DFT results

wurtzite zinc telluride (P63mc, hexagonal) by DFT-PBEsol => shear modulus (Hill average) 23.71 GPa, Young's modulus (Hill average) 61.46 GPa, elastic constant C11 84.27 GPa, elastic constant C12 37.37 GPa, elastic constant C13 27.17 GPa, elastic constant C33 99.84 GPa [experiment: ZnTe (F-43m): shear modulus 23 GPa (polycrystal, 298 K), Young's modulus 61.3 GPa (bulk sample, nanoindentation)]
Zr2FeAu3 (R-3m) by PET-OMat-S (machine-learned potential) => shear modulus (Hill average) 37.94 GPa, Young's modulus (Hill average) 104.3 GPa, elastic constant C11 176.3 GPa, elastic constant C12 122.0 GPa, elastic constant C13 111.0 GPa, elastic constant C33 208.3 GPa